{"formula": "Mg₃Rh₃In", "sg": "R3̄m", "case": "neutral Rh_{Mg}, 28-atom cell", "xc": "r²SCAN", "mean outward shift of the defect site's first shell of neighbours [Å]": -0.020, "largest shift of a host atom [Å]": 0.107}
{"formula": "EuGa₄", "sg": "I4/mmm", "case": "(100) face, 4.3 Å film", "xc": "r²SCAN", "surface energy [J/m²]": 0.85}
{"formula": "Sr6IrRhC6P4N2", "sg": "Pm", "xc": "r²SCAN", "volume [Å³ per atom]": 21.7}
{"formula": "ordered Sn₀.₅GeSi₁.₅N₄", "sg": "R3m", "case": "neutral V_{Si}, 28-atom cell, from the pure elements", "xc": "PET-OMAD-S+D3(BJ) (machine-learned potential)", "formation energy [eV]": 10.55}
{"formula": "Ge₅Si", "sg": "P2₁/m", "xc": "PBEsol", "transverse speed of sound in a polycrystal [km/s]": 3.268, "elastic Debye temperature [K]": 382.3}
{"formula": "ordered Ge₂.₅Si₄.₅C", "sg": "Pm", "case": "neutral V_{C} (next to 4 Si), 32-atom cell", "xc": "r²SCAN", "mean outward shift of the defect site's first shell of neighbours [Å]": -0.039, "largest shift of a host atom [Å]": 0.463}
{"formula": "LaPdGa2Si", "sg": "C2", "case": "In substituting for Si, 1 in 5", "xc": "PBEsol", "substitution energy [eV]": 0.62}
{"formula": "A15 Nb₃Si", "sg": "Pm3̄n", "case": "Ga_{Si}, 1 in 8", "xc": "r2SCAN+D3(BJ)", "density of states within about 0.4 eV of the Fermi level [states/eV per atom]": 1.016}
{"formula": "Y5AgZn2", "sg": "Fmmm", "case": "Cd substituting for Zn, 1 in 8", "xc": "MACE-MPA-0 (machine-learned potential)", "substitution energy [eV]": 0.25}
{"formula": "Co3Si", "sg": "Cmcm", "case": "(010) surface, 3.7 Å film", "xc": "PBEsol", "mean distance to the nearest neighbour [Å]": 2.339, "distance between the film's outermost nuclei [Å]": 1.970, "shortest distance between two atoms [Å]": 2.333}
{"formula": "NaBa₂RuO₆", "sg": "Fm3̄m", "case": "(110) face, 11.6 Å film", "xc": "r2SCAN+rVV10", "net magnetic moment [μB per atom]": 0.10}
{"formula": "BaNiO₃ (barium nickel trioxide)", "sg": "P6₃mc", "xc": "HSE06", "calculated smallest direct gap [eV]": 3.211}
{"formula": "TiTaRuAl₅", "sg": "P4/mmm", "case": "neutral Ta_{Al} (next to 8 Al and 4 Ta), 32-atom cell, from the pure elements", "xc": "MACE-MPA-0 (machine-learned potential)", "formation energy [eV]": 0.26}
{"formula": "CuCoNiS₄", "sg": "Imma", "case": "neutral V_{S} (next to 2 Co, 1 Cu and 1 Ni), 28-atom cell, from the pure elements", "xc": "LDA", "remark": "doubtful: it includes the strain energy of another functional's geometry", "formation energy [eV]": 2.28}
{"formula": "CdInGaO₄", "sg": "Cm", "case": "N_{O} (next to 2 Cd, 1 Ga and 1 In), 1 in 16", "xc": "SevenNet-l3i5 (machine-learned potential)", "substitution energy [eV]": 4.22}
{"formula": "Ag₃Cu₂Al₂", "sg": "R3m", "case": "Fe_{Cu} (next to 6 Ag and 6 Cu), 1 in 8", "xc": "r²SCAN", "density of states within about 0.4 eV of the Fermi level [states/eV per atom]": 0.315, "spin polarisation near the Fermi level [%]": -12.29, "net spin moment of the cell [μB]": 3.078, "largest spin moment on one atom [μB]": 3.160}
{"formula": "TlCdF₂Br", "sg": "P4mm", "case": "nanosheet, 1 layer", "xc": "r2SCAN+rVV10", "remark": "doubtful", "electron affinity [eV]": 1.89}
{"formula": "Sn₄Bi₂P", "sg": "R3̄m", "case": "(101̄1) face, 7.4 Å film", "xc": "TM", "remark": "doubtful", "density of states within about 0.2 eV of the Fermi level [states/eV per atom]": 0.447}
{"formula": "Ce₂S₃ (cerous sulfide)", "case": "film, in (001) orientation,, about 8 Å thick, with Te for the outermost S", "xc": "PBEsol", "mean distance to the nearest neighbour [Å]": 2.819, "height between the outermost atoms [Å]": 7.783, "distance from a replaced site to the nearest atom of the rest of the film [Å]": 3.063}
{"formula": "TiTaNi₂Si₂", "sg": "Amm2", "case": "neutral V_{Si} (14-fold site), 24-atom cell", "xc": "optB86b-vdW", "density of states within about 0.4 eV of the Fermi level [states/eV per atom]": 0.685}
{"formula": "TaPt₂Si₃", "sg": "Pmc2₁", "case": "(110) face, 10.0 Å film", "xc": "HSE06", "calculated band gap [eV]": 0.00}
{"formula": "Sc₈Se", "sg": "P6̄2m", "case": "neutral V_{Sc} (12-fold site), 27-atom cell", "xc": "r²SCAN", "largest shift of a host atom [Å]": 0.126}
{"formula": "Li₅CuO₄", "sg": "C2/m", "case": "(100) face, 8.9 Å film", "xc": "TPSS", "calculated band gap [eV]": 1.01}
{"formula": "Cs2NaTiCl6", "case": "(110) film, about 11 Å thick", "xc": "HSE06", "remark": "doubtful", "electron affinity [eV]": 3.74}